Relaxed structures from a DFT study of interstitial O near the interface of Al2O3 on 4H-SiC(0001)

They can include metastable forms and reference structures, such as a clean host or a free molecule. Learned potentials proposed many of the starting structures, and made any amorphous part.

A periodic cell (Al100C150H8O163Si150), relaxed in HSE06:
571
Lattice="10.6706 11.0892 0 -11.5242 11.0892 0 0.2194 0.2714 24.2736" pbc="T T T"
C 5.577 9.624 0.111
C -3.359 11.875 0.128
C 7.743 11.876 0.117
C -7.258 15.488 0.136
C -0.782 3.07 0.229
C -3.794 3.733 0.219
C -4.621 6.642 0.232
C 3.417 7.495 0.206
C 0.423 8.195 0.203
C -5.52 9.614 0.188
C 2.565 10.474 0.212
C -1.21 14.161 0.224
C -4.221 14.823 0.212
C 3.846 15.514 0.185
C -5.044 17.724 0.162
C 0.016 19.276 0.223
C -2.808 19.998 0.15
C 0.056 0.085 0.279
C -7.675 7.503 0.284
C -2.43 8.899 0.257
C -8.516 10.465 0.276
C -0.385 11.17 0.287
C -6.359 12.59 0.321
C 4.738 12.595 0.315
C 2.203 2.321 0.37
C 1.281 5.221 0.364
C -1.647 5.965 0.433
C 1.778 13.413 0.369
C 0.856 16.309 0.373
C -2.073 17.055 0.428
Si 6.945 8.404 0.633
Si 4.721 6.147 0.669
Si -2.5 2.508 0.797
Si -6.366 6.177 0.774
Si -4.213 8.388 0.798
Si 3.889 9.216 0.796
Si 9 10.669 0.836
Si -5.049 11.341 0.811
Si 6.05 11.337 0.788
Si -2.929 13.6 0.795
Si -5.927 14.343 0.839
Si 0.451 1.829 0.891
Si -3.375 5.435 0.91
Si 1.696 7.003 0.85
Si -7.184 9.196 0.909
Si -10.228 9.889 0.885
Si 0.861 9.888 0.872
Si -2.109 10.669 0.859
Si 0.021 12.919 0.883
Si 5.172 14.344 0.851
Si -3.808 16.531 0.891
Si 1.276 18.084 0.883
Si 2.628 4.039 0.994
Si -1.194 7.687 0.991
Si -8.043 12.148 0.987
Si 3.052 12.144 0.972
Si 2.2 15.128 1.006
Si -1.618 18.778 0.98
Si -0.4 4.728 1.058
Si -0.827 15.817 1.058
C 6.986 8.455 2.487
C 4.711 6.19 2.588
C -2.506 2.507 2.728
C -6.368 6.212 2.711
C -4.198 8.428 2.718
C 3.86 9.206 2.665
C 9.023 10.657 2.742
C -5.063 11.379 2.73
C 6.035 11.362 2.717
C -2.935 13.607 2.727
C -5.932 14.358 2.749
C 0.486 1.796 2.784
C 2.614 4.019 2.844
C -3.372 5.458 2.794
C 1.744 6.959 2.765
C -1.222 7.697 2.845
C -7.213 9.194 2.782
C -10.188 9.916 2.776
C 0.909 9.915 2.768
C -2.083 10.66 2.757
C -8.058 12.139 2.831
C 3.039 12.125 2.82
C 0.055 12.884 2.778
C 5.169 14.341 2.755
C -3.81 16.564 2.785
C 1.318 18.043 2.784
C -1.651 18.79 2.837
C -0.385 4.731 2.888
Si 5.219 7.948 2.896
C 2.183 15.1 2.852
C -0.818 15.823 2.889
Si 7.311 10.124 3.345
Si -1.234 1.288 3.393
Si -2.108 4.221 3.435
Si -5.086 4.981 3.391
Si 3.049 5.759 3.397
Si -2.944 7.193 3.409
Si -5.918 7.936 3.361
Si -8.916 8.681 3.414
Si 2.19 8.68 3.392
Si -0.804 9.433 3.416
Si -3.789 10.153 3.379
Si -6.76 10.901 3.416
Si 4.339 10.876 3.395
Si -9.774 11.638 3.421
Si 1.321 11.636 3.414
Si -1.665 12.386 3.394
Si -4.643 13.115 3.365
Si 6.458 13.095 3.365
Si -7.618 13.871 3.435
Si 3.478 13.859 3.433
Si -2.544 15.324 3.433
Si -5.526 16.098 3.373
Si 2.614 16.834 3.421
Si -3.391 18.309 3.384
Si -1.23 20.521 3.416
Si 0.907 3.503 3.463
Si 0.056 6.47 3.461
Si 0.473 14.591 3.463
Si -0.378 17.562 3.463
O 5.657 8.028 4.42
C 0.907 3.499 5.338
C -2.095 4.232 5.32
C 3.047 5.735 5.307
C 0.057 6.465 5.337
C -2.943 7.201 5.3
C -5.924 7.938 5.27
C 2.189 8.685 5.301
C -0.804 9.433 5.305
C 7.302 10.125 5.281
C -3.793 10.156 5.279
C -6.775 10.899 5.302
C 4.317 10.874 5.296
C -9.768 11.635 5.309
C 1.325 11.637 5.305
C -1.663 12.387 5.295
C 9.436 12.374 5.295
C -4.651 13.118 5.276
C 6.448 13.097 5.275
C -7.628 13.86 5.318
C 3.469 13.851 5.317
C 0.476 14.592 5.337
C -2.533 15.336 5.32
C -5.528 16.1 5.289
C 5.589 16.072 5.288
C 2.613 16.82 5.311
C -0.379 17.557 5.339
C -3.385 18.314 5.307
C 1.758 19.768 5.306
C -1.227 20.52 5.306
C 5.15 7.934 5.718
Si 0.474 1.772 5.938
Si 2.615 4.002 5.94
Si -0.381 4.734 5.946
Si -3.373 5.476 5.923
Si 1.765 6.96 5.947
Si -1.234 7.703 5.928
Si -4.223 8.434 5.917
Si -7.202 9.171 5.922
Si 0.902 9.913 5.931
Si 9.005 10.648 5.923
Si -2.092 10.66 5.918
Si -5.07 11.39 5.913
Si 6.029 11.366 5.911
Si -8.059 12.13 5.927
Si 3.037 12.122 5.925
Si 0.046 12.867 5.937
Si -2.953 13.611 5.927
Si 8.147 13.596 5.927
Si 5.182 14.343 5.918
Si -5.92 14.36 5.921
Si 2.188 15.091 5.937
Si -0.815 15.828 5.946
Si -3.811 16.586 5.925
Si 4.321 17.309 5.924
Si 1.332 18.046 5.945
Si -1.667 18.797 5.935
Si 0.479 20.999 5.934
Si 3.845 9.205 6.038
Si 4.72 6.168 6.052
Si 6.909 8.444 6.072
C 0.482 1.774 7.821
C 2.618 4.001 7.831
C -0.379 4.734 7.828
C -3.361 5.484 7.804
C 1.763 6.95 7.837
C -1.232 7.706 7.805
C -4.225 8.434 7.804
C -7.207 9.173 7.816
C 0.909 9.905 7.821
C -2.093 10.66 7.803
C 9.012 10.656 7.816
C -5.078 11.384 7.798
C 6.019 11.374 7.806
C -8.058 12.132 7.81
C 3.037 12.128 7.813
C 0.053 12.864 7.821
C -2.955 13.609 7.816
C 8.145 13.602 7.816
C -5.915 14.359 7.814
C 5.186 14.352 7.806
C 2.19 15.089 7.821
C -0.809 15.825 7.828
C -3.794 16.582 7.815
C 4.324 17.31 7.812
C 1.336 18.037 7.828
C -1.653 18.798 7.818
C 0.485 20.992 7.818
C 4.739 6.197 7.913
C 6.92 8.448 7.932
C 3.87 9.189 7.908
Si -0.814 3 8.435
Si -1.658 5.986 8.443
Si -2.521 8.932 8.437
Si -0.378 11.132 8.435
Si -3.385 11.879 8.439
Si 7.715 11.873 8.446
Si -6.345 12.627 8.426
Si 4.751 12.624 8.427
Si -9.332 13.363 8.45
Si 1.766 13.365 8.447
Si -1.243 14.091 8.437
Si 3.903 15.582 8.437
Si -0.797 22.222 8.438
Si 1.33 5.222 8.467
Si -4.636 6.708 8.451
Si 3.456 7.447 8.506
Si 0.473 8.178 8.457
Si -5.5 9.66 8.456
Si 5.604 9.665 8.511
Si -8.484 10.412 8.453
Si 2.596 10.425 8.496
Si -4.212 14.869 8.461
Si 6.887 14.864 8.454
Si -7.202 15.564 8.489
Si 0.904 16.312 8.458
Si -2.084 17.079 8.452
Si -5.056 17.796 8.509
Si 3.041 18.537 8.453
Si 0.054 19.264 8.455
Si -2.914 20.028 8.499
C -0.826 2.987 10.313
C -1.641 6.004 10.313
C -4.63 6.704 10.334
C -2.526 8.94 10.313
C -0.373 11.118 10.318
C -3.409 11.872 10.334
C 7.693 11.87 10.344
C -6.346 12.64 10.297
C 4.75 12.641 10.301
C -1.256 14.076 10.316
C 3.904 15.578 10.329
C -2.065 17.094 10.324
C 3.032 18.532 10.348
C 0.063 19.252 10.349
C -0.792 22.208 10.321
C 1.328 5.205 10.374
C 3.452 7.444 10.395
C 0.482 8.166 10.352
C -5.513 9.652 10.359
C 5.587 9.659 10.411
C -8.485 10.425 10.357
C 2.6 10.436 10.392
C -9.326 13.369 10.36
C 1.77 13.374 10.357
C -4.202 14.888 10.378
C 6.898 14.889 10.367
C -7.199 15.564 10.373
C 0.904 16.295 10.362
C -5.056 17.787 10.389
C -2.93 20.032 10.365
Si 0.475 1.763 10.9
Si -0.413 4.726 10.94
Si -2.103 10.658 10.905
Si 9.008 10.663 10.924
Si 0.045 12.853 10.899
Si -2.972 13.591 10.899
Si 8.13 13.595 10.898
Si -5.899 14.348 10.936
Si 5.199 14.359 10.916
Si 2.202 15.096 10.944
Si -0.832 15.814 10.941
Si 4.34 17.309 10.938
Si 2.62 3.998 10.965
Si -3.311 5.546 11.031
Si 4.761 6.212 10.979
Si 1.745 6.921 10.986
Si -1.244 7.726 10.96
Si -4.224 8.421 10.992
Si 6.885 8.422 11.03
Si -7.22 9.164 10.954
Si 3.873 9.173 10.987
Si 0.898 9.886 10.965
Si -5.123 11.379 10.976
Si 5.978 11.392 10.998
Si -8.033 12.155 10.96
Si 3.06 12.166 10.97
Si 1.332 18.009 10.965
Si -1.653 18.811 10.982
Si 0.484 20.971 10.953
Si -3.728 16.626 11.055
H 0.498 1.721 12.375
H 0.072 12.805 12.374
H 4.311 17.282 12.428
O -0.53 4.661 12.521
H 4.721 6.179 12.47
O -2.025 10.742 12.537
O -0.934 15.747 12.522
O 2.77 4.013 12.645
O 1.819 6.875 12.648
O -1.356 7.905 12.612
O -4.189 8.287 12.589
O 6.926 8.279 12.626
O -7.348 9.254 12.607
O 3.748 9.274 12.637
O 0.873 9.684 12.608
O 9.084 10.747 12.555
O -5.353 11.419 12.603
O 5.751 11.466 12.629
O -7.888 12.249 12.636
O 3.208 12.269 12.646
O -3.094 13.532 12.561
O 8.013 13.54 12.559
O -5.905 14.278 12.606
O 5.195 14.293 12.588
O 2.364 15.116 12.623
O 1.415 17.961 12.628
O -1.755 18.976 12.636
O 0.462 20.771 12.597
O -3.102 5.718 12.658
O -3.492 16.78 12.684
Al -2.988 7.43 13.55
Al -6.852 10.826 13.471
Al 4.236 10.857 13.49
Al 3.614 14.02 13.549
Al -7.503 13.997 13.565
Al -3.385 18.516 13.571
Al -1.738 4.094 13.661
Al 2.004 8.496 13.686
Al -0.942 9.444 13.688
Al -1.967 12.143 13.745
Al 6.484 13.448 13.743
Al -2.166 15.208 13.655
Al 1.588 19.58 13.67
Al -1.343 20.528 13.696
Al 9.149 12.135 13.76
Al -4.613 13.466 13.764
Al 2.551 5.427 13.939
Al 2.127 16.517 13.926
O -0.763 2.618 14.135
O -1.203 13.714 14.129
O -0.638 11.123 14.416
O 10.493 11.124 14.414
O -3.355 3.772 14.583
O -2.405 8.908 14.613
O -8.375 10.148 14.593
O 2.708 10.152 14.615
O -3.571 12.123 14.601
O 7.54 12.123 14.605
O -6.382 13.049 14.642
O 4.716 13.058 14.636
O -3.777 14.868 14.598
O -2.808 20.001 14.622
O 3.934 4.4 14.734
O 2.871 7.093 14.732
O 3.513 15.496 14.722
O 2.453 18.177 14.721
O 0.471 8.79 14.785
O 0.059 19.862 14.777
Al 1.07 11.043 14.883
Al -9.995 11.057 14.878
O -9.489 12.773 14.883
O 1.576 12.753 14.898
O 1.266 4.555 14.963
O 0.843 15.638 14.954
Al 0.712 2.806 15.056
O -1.328 5.216 15.052
O -5.95 10.472 15.135
Al 0.268 13.89 15.056
O -1.748 16.315 15.054
O -3.465 6.821 15.236
O 5.131 10.504 15.155
O -3.88 17.915 15.244
Al -3.138 5.139 15.717
Al -3.556 16.235 15.729
Al -4.416 11.186 15.777
Al 6.685 11.198 15.78
Al 0.139 5.492 15.98
Al -0.277 16.579 15.976
Al -7.275 9.622 16.062
Al 3.808 9.629 16.077
Al -2.951 8.384 16.217
Al -6.784 12.469 16.246
Al 4.316 12.464 16.24
Al -3.369 19.483 16.221
Al -7.085 15.486 16.42
Al 4.017 15.484 16.409
Al 2.834 7.171 16.487
Al 2.418 18.257 16.478
O -0.133 2.4 16.633
O 0.968 6.899 16.62
Al 0.367 8.626 16.61
O -10.507 10.683 16.619
O 0.567 10.678 16.631
O -0.585 13.493 16.635
O 0.555 17.98 16.622
Al -0.046 19.708 16.603
O -6.566 8.013 16.823
O 4.521 8.017 16.819
O -8.783 8.887 16.838
O -5.3 15.472 16.764
O 5.802 15.471 16.755
O 2.303 8.892 16.867
O -3.735 10.017 16.895
O 7.366 10.023 16.885
O -5.125 12.473 16.893
O 5.973 12.481 16.895
O -7.626 11.124 17.025
O 3.463 11.132 17.045
O -7.474 13.866 17.139
O 3.621 13.867 17.123
O -1.4 8.458 17.155
O -1.816 19.546 17.155
O -2.21 5.072 17.316
O 3.247 5.541 17.266
O -2.632 16.177 17.323
O 2.831 16.628 17.258
Al 0.238 0.953 17.56
O 0.344 4.712 17.637
Al -0.21 12.047 17.559
O -0.078 15.797 17.631
Al -1.058 3.573 17.747
O -3.809 7.451 17.713
Al -4.682 14.04 17.691
Al 6.422 14.046 17.693
O -4.237 18.55 17.706
Al -1.495 14.674 17.752
Al -9.175 10.44 17.855
Al 1.902 10.458 17.864
O -3.003 13.731 18.088
O 8.103 13.726 18.088
Al -5.469 7.787 18.201
Al 5.624 7.79 18.196
Al 1.877 5.169 18.414
Al -2.461 6.48 18.358
O -9.677 12.185 18.38
O 1.4 12.208 18.374
Al 1.453 16.265 18.402
Al -2.87 17.603 18.355
O -1.454 11.241 18.541
O 9.644 11.233 18.512
O 0.569 9.062 18.621
Al -8.247 13.2 18.579
Al 2.843 13.211 18.562
O 0.166 20.157 18.604
Al -3.968 10.319 18.681
Al 7.12 10.32 18.668
O -5.547 9.484 18.892
O 5.535 9.499 18.863
Al -1.207 9.062 18.977
Al -1.617 20.201 18.974
O -0.46 2.612 19.223
O 2.373 3.556 19.201
O -0.907 13.725 19.238
O 1.946 14.652 19.196
O -8.394 9.984 19.347
O -1.287 7.24 19.425
O 2.661 10.034 19.373
Al -2.384 12.563 19.397
Al 8.723 12.551 19.391
O -5.361 14.552 19.358
O 5.735 14.557 19.359
O -1.692 18.352 19.428
O -5.74 6.467 19.517
O 5.358 6.458 19.499
O -4.157 11.906 19.549
O 6.945 11.906 19.544
O -6.922 12.274 19.476
O 4.167 12.293 19.47
O -2.905 9.311 19.618
O 8.178 9.299 19.587
Al 4.292 10.482 19.642
O 1.683 6.432 19.684
Al -6.787 10.468 19.674
O 1.27 17.52 19.679
O -2.97 5.514 19.765
Al 1.774 8.41 19.819
O -3.388 16.632 19.76
Al 1.347 19.51 19.836
Al -4.627 5.122 19.948
Al -5.042 16.213 19.924
Al 1.01 2.836 20.112
Al 0.578 13.933 20.103
Al 5.485 13.145 20.449
O 3.4 8.141 20.541
Al -5.609 13.141 20.451
O -7.738 8.116 20.63
Al -1.681 6.288 20.927
Al -2.086 17.392 20.918
O -1.309 20.846 20.854
Al 4.414 6.892 21.042
O -0.888 9.703 20.973
O -10.003 12.456 21.034
O 1.072 12.467 21.043
Al -6.673 6.888 21.062
O 0.671 4.173 21.195
O -1.921 12.254 21.201
O 9.193 12.267 21.199
O 0.257 15.265 21.198
Al 1.49 5.809 21.427
Al -2.583 9.191 21.417
Al 8.56 9.205 21.369
O -6.591 10.315 21.439
O 4.516 10.334 21.405
Al 1.092 16.887 21.422
O 1.369 9.035 21.508
Al -0.387 11.365 21.497
Al 10.73 11.359 21.491
O 0.931 20.19 21.527
O 3.412 5.469 21.591
O -7.12 13.63 21.602
O 3.987 13.65 21.604
O 2.999 16.555 21.608
O -0.094 6.828 21.741
O -2.827 7.401 21.713
O -0.483 17.923 21.734
O -3.217 18.515 21.716
O -4.656 5.147 21.785
O 5.73 7.878 21.819
O -4.328 13.431 21.792
O 6.769 13.428 21.79
O -5.069 16.236 21.758
O -5.38 7.872 21.867
O -1.86 4.69 22.019
Al -8.072 9.323 22.049
Al 3.028 9.334 21.986
O -3.836 10.359 21.973
O 7.302 10.356 21.95
O -2.277 15.794 22.014
Al -8.556 12.518 22.137
Al 2.545 12.546 22.11
Al 5.769 9.604 22.426
Al -3.276 12.034 22.384
Al 7.835 12.038 22.371
Al -3.447 3.954 22.525
Al -0.015 8.518 22.524
Al -5.351 9.593 22.495
Al -3.869 15.051 22.516
Al -4.63 17.873 22.519
Al -4.217 6.783 22.577
Al -7.605 15.136 22.596
Al 3.516 15.152 22.627
Al -0.382 19.567 22.561
Al -0.265 4.208 22.74
Al -0.685 15.309 22.739
O -8.333 10.952 23.05
O 2.728 10.967 22.993
O -7.58 8.049 23.149
O 3.501 8.03 23.067
O -1.746 9.137 23.133
O -0.059 11.439 23.148
O -11.106 11.5 23.141
O -2.06 20.28 23.056
O 2.594 2.801 23.188
O 1.223 5.253 23.226
O 2.182 13.904 23.189
O 0.802 16.35 23.232
H -6.168 12.857 23.502
H 4.932 12.866 23.495
H -1.375 6.283 23.618
H -1.805 17.368 23.613
